Calculated properties

| compound | symmetry | system | functional | remark | result |
|---|---|---|---|---|---|
| phi-AgIn2 | #140 | -4.5% biaxial strain parallel to (110) | r2SCAN meta-GGA | - | strain normal to the (110) plane 5.496 % |
| Al1 B4 N3 P2 | #160 | -2% biaxial strain parallel to (0001) | DFT (PBEsol) | - | energy relative to the unstrained cell 11.77 meV/atom; mean in-plane stress, positive in tension -10.45 GPa |
| O2 Sr1 Zn1 | #166 | -2% biaxial strain parallel to (10-10) | r2SCAN meta-GGA | without LO-TO splitting | highest zone-center phonon frequency 792 cm⁻¹ |
| ScYPt2 | Amm2 | - | r2SCAN meta-GGA | - | volume 20 Å³ per atom |
| BaCaN4 | C2 | -1% biaxial strain in the (001) plane | r2SCAN meta-GGA | without LO-TO splitting | highest zone-center phonon frequency 1611 cm⁻¹ |
| Hf1 Sc2 Zn1 | #123 | - | HSE06 hybrid DFT | - | computed band gap 0.0 eV |
| Au2 Bi1 In1 Sb1 Sn1 | #115 | - | optB88-vdW | - | density of states within about 0.4 eV of the Fermi level 0.440 states/eV per atom |
| I3 Sb1 Zn3 | #6 | - | r2SCAN+D3(BJ)-ATM | - | formation energy -0.6 eV per atom |
| Ca2Ag | I4/mcm | - | r2SCAN+rVV10 | - | volume 30 Å³ per atom |
| Al1 Ga4 N2 P3 | #160 | - | r2SCAN meta-GGA | - | formation energy -0.4 eV per atom |
| FrCsAgInCl6 | F-43m | - | DFT (PBEsol) | - | lowest optical phonon at the zone centre (negative if imaginary) 41.87 cm⁻¹; birefringence (extraordinary less ordinary index) 0.000 |
| K3LuTa2O8 | P-3m1 | on the lattice of K3LuV2O8 | DFT (PBEsol) | - | computed band gap 4.4 eV |